Computed values

crystal, space group, system, lab value, theory, remark, result
Ba₂MgIn₃, #8, at p = 2 GPa, -, optB88-vdW, -, D(E) averaged from about 0.2 eV below to about 0.2 eV above EF 0.572 states/eV per atom
SrPt₂Cd₃, #191, -, -, GGA-PBEsol, -, D(E) averaged from about 0.2 eV below to about 0.2 eV above EF 0.391 states/eV per atom; isotropic shear modulus μ (Hill approximation) 34.99 GPa; modulus of elasticity (Hill average) 92.93 GPa; second-order elastic constant C11 114.0 GPa; second-order elastic constant C12 56.35 GPa; second-order elastic constant C13 81.39 GPa
ordered YTe₀.₅Se₀.₅, #160, "+1.5% [112̄0] uniaxial strain, lateral dimensions fixed", -, r²SCAN, -, D(E) averaged from about 0.2 eV below to about 0.2 eV above EF 0.182 states/eV per atom; E_strain 2.124 meV/atom; uniaxial stress (tension positive) 1.688 GPa
BaLaSi₂Ge₂, #164, -, -, AM05, -, D(E) averaged from about 0.2 eV below to about 0.2 eV above EF 0.474 states/eV per atom
CdO (cadmium oxide), #225, "+1.6% (001) biaxial strain, out-of-plane dimension fixed", -, r²SCAN, -, D(E) averaged from about 0.2 eV below to about 0.2 eV above EF 0.052 states/eV per atom; E_strain 6.497 meV/atom; average in-plane stress (σxx + σyy)/2 (tensile > 0) 4.760 GPa
InH3, Immm, -, -, r2SCAN+D3(BJ), -, D(E) averaged from about 0.2 eV below to about 0.2 eV above EF 0.152 states/eV per atom; mean Fermi velocity ⟨vF⟩ 3.958 10⁵ m/s
Ba2PdGe, Amm2, -, -, SCAN+rVV10, -, D(E) averaged from about 0.2 eV below to about 0.2 eV above EF 0.467 states/eV per atom; mean Fermi velocity ⟨vF⟩ 3.377 10⁵ m/s
D03 Fe₃Ga, #225, "+6.75% shear, axes [001] and [110]", "unstrained Fe3Ga (Fm-3m): ordered moment = 2.18 μB (for Fe, 298 K, site D)", GGA-PBEsol, -, D(E) averaged from about 0.2 eV below to about 0.2 eV above EF 0.844 states/eV per atom; mean Fermi velocity ⟨vF⟩ 2.435 10⁵ m/s; spin polarization P close to the Fermi level -39.23 %; highest spin magnetic moment among all atomic sites 2.403 μ_B; E_strain 24.91 meV/atom; τ_shear 10.42 GPa
HfTi2GaB, P4/mmm, -, -, r²SCAN, -, D(E) averaged from about 0.2 eV below to about 0.2 eV above EF 0.575 states/eV per atom
ordered Ga₀.₆In₀.₄Bi, #119, -, -, vdW-DF2, -, D(E) averaged from about 0.2 eV below to about 0.2 eV above EF 0.243 states/eV per atom
Zr₂CoSi₂, #12, -2% [100] uniaxial strain, -, AM05, -, D(E) averaged from about 0.2 eV below to about 0.2 eV above EF 0.699 states/eV per atom
NiIr2, P-3m1, -, -, r²SCAN, -, D(E) averaged from about 0.2 eV below to about 0.2 eV above EF 1.089 states/eV per atom; mean Fermi velocity ⟨vF⟩ 4.447 10⁵ m/s; spin polarization P close to the Fermi level -23.29 %; highest spin magnetic moment among all atomic sites 0.559 μ_B; directionally averaged bare plasma frequency 7.935 eV; intraband plasma frequency ωp (E ∥ ab) 8.100 eV
Zr₂N, #136, -, -, GGA-PBEsol, -, D(E) averaged from about 0.2 eV below to about 0.2 eV above EF 0.523 states/eV per atom; directionally averaged bare plasma frequency 4.027 eV; intraband plasma frequency ωp (E ∥ ab) 3.323 eV; Drude plasma frequency for light polarized along c 5.154 eV; directionally averaged resistivity–mean free path product 14.06 10⁻¹⁶ Ω m²; ρλ figure of merit for basal-plane transport 20.61 10⁻¹⁶ Ω m²
ScMn₅, #216, -, -, DFT-LDA, not the ground state, D(E) averaged from about 0.2 eV below to about 0.2 eV above EF 1.556 states/eV per atom; highest spin magnetic moment among all atomic sites 0.001 μ_B
SnGeSi, #12, -, -, GGA-PBEsol, -, D(E) averaged from about 0.2 eV below to about 0.2 eV above EF 0.034 states/eV per atom
PtGe (platinum monogermanide), #156, keeping the SnGe lattice, -, LAK, -, D(E) averaged from about 0.2 eV below to about 0.2 eV above EF 0.730 states/eV per atom
D022 TaPd₃, #139, +3% equibiaxial strain in (001), -, GGA-PBEsol, -, D(E) averaged from about 0.2 eV below to about 0.2 eV above EF 0.389 states/eV per atom; mean Fermi velocity ⟨vF⟩ 5.021 10⁵ m/s; E_strain 25.62 meV/atom; average in-plane stress (σxx + σyy)/2 (tensile > 0) 8.428 GPa
Ta₂Co₃Cu, #166, "+6.75% shear, axes [0001] and [11̄00]", -, WC, -, D(E) averaged from about 0.2 eV below to about 0.2 eV above EF 1.066 states/eV per atom; E_strain 18.80 meV/atom; τ_shear 7.276 GPa
Ti₂V₃CN₄, #187, keeping the Ti₂Nb₃CN₄ lattice, -, MS-PBEl, -, D(E) averaged from about 0.2 eV below to about 0.2 eV above EF 0.506 states/eV per atom; spin polarization P close to the Fermi level 39.45 %; highest spin magnetic moment among all atomic sites 0.524 μ_B
ordered Sn₀.₄Si₀.₁Ge₀.₅, #160, at p = 2 GPa, -, BEEF-vdW, -, D(E) averaged from about 0.2 eV below to about 0.2 eV above EF 0.099 states/eV per atom
NiAl₇, #225, -, -, HSE, "doubtful: the k-mesh, or the interpolation on it, may be too coarse", D(E) averaged from about 0.2 eV below to about 0.2 eV above EF 0.292 states/eV per atom
CaMgAgAuCd, #20, -, -, HSE, -, D(E) averaged from about 0.2 eV below to about 0.2 eV above EF 0.414 states/eV per atom
AgInSe₂ (silver indium selenide), #166, +1.5% equibiaxial strain in (112̄0), -, GGA-PBEsol, -, D(E) averaged from about 0.2 eV below to about 0.2 eV above EF 0.371 states/eV per atom; mean Fermi velocity ⟨vF⟩ 4.539 10⁵ m/s; E_strain 2.920 meV/atom; average in-plane stress (σxx + σyy)/2 (tensile > 0) 1.448 GPa
Nb₂Mo₃, #166, at p = 2 GPa, -, r2SCAN+D3(BJ), -, D(E) averaged from about 0.2 eV below to about 0.2 eV above EF 0.534 states/eV per atom
BaInSiF, #129, -, -, HSE, -, D(E) averaged from about 0.2 eV below to about 0.2 eV above EF 0.099 states/eV per atom
HfAlS, P4/nmm, -, -, r²SCAN, -, D(E) averaged from about 0.2 eV below to about 0.2 eV above EF 0.298 states/eV per atom; directionally averaged bare plasma frequency 4.487 eV; intraband plasma frequency ωp (E ∥ ab) 5.416 eV; Drude plasma frequency for light polarized along c 1.316 eV; directionally averaged resistivity–mean free path product 19.74 10⁻¹⁶ Ω m²; ρλ figure of merit for basal-plane transport 14.15 10⁻¹⁶ Ω m²
LiMgLaPd₂, #119, "+1.6% [100] uniaxial strain, lateral dimensions fixed", -, vdW-DF-cx, -, D(E) averaged from about 0.2 eV below to about 0.2 eV above EF 0.486 states/eV per atom; E_strain 1.502 meV/atom; uniaxial stress (tension positive) 1.490 GPa
ordered SnSi₁.₅Ge₀.₅C₂, #156, +1% [112̄0] uniaxial strain, -, r²SCAN, -, D(E) averaged from about 0.2 eV below to about 0.2 eV above EF 0.088 states/eV per atom; E_strain 1.102 meV/atom; uniaxial stress (tension positive) 2.296 GPa
Au₂InSn, #119, keeping the Au₂PdSn lattice, -, WC, -, D(E) averaged from about 0.2 eV below to about 0.2 eV above EF 0.337 states/eV per atom; mean Fermi velocity ⟨vF⟩ 10.71 10⁵ m/s
VTa₂NbC₄, #123, -, -, HSEsol, -, D(E) averaged from about 0.2 eV below to about 0.2 eV above EF 0.338 states/eV per atom
BaMgAg₂In₂, #164, -, -, WC, -, D(E) averaged from about 0.2 eV below to about 0.2 eV above EF 0.517 states/eV per atom
Ca2Zn2GeSn, P-6m2, on the lattice of Sr2Zn2GeSn, -, GGA-PBEsol, -, D(E) averaged from about 0.2 eV below to about 0.2 eV above EF 0.328 states/eV per atom